Simulation summary

TaPtTe3 [R-3m]
functional: r2SCAN+rVV10
ρ$_{calc}$: 9.74 g cm⁻³
E$_{compound}$ − E$_{competing}$ phases: 112 meV atom⁻¹
E$_{coh}$: 4.75 eV/atom
DOS at the Fermi level: 0.55 per eV per atom

monoclinic Li$_2$IrTeSe$_5$ [P2$_1$/c]
functional: r²SCAN
volume: 21.3 Å3/atom

orthorhombic InGaGeTe [Pmma], start: HSE06
functional: G0W0 from HSE06 with spin-orbit coupling
G0W0 class margin: 0.53 eV
E$_{inv}$ (G0W0, negative for inverted bands): -0.53 eV
lasting inversion energy from one-shot GW: -0.53 eV

rhombohedral magnesium zinc gallium nitride (MgZn$_2$GaN$_3$) [R3m]
functional: HSE
calculated electronic band gap: 1.33 eV